Compound & Space group & Theory & Electric field gradient V_zz at Pt [×10²¹ V/m²] & η of the EFG at Pt \\
\hline
hexagonal Al6 Pt1 Si2 & P-62m & r2SCAN & 7.78 & 0.00 \\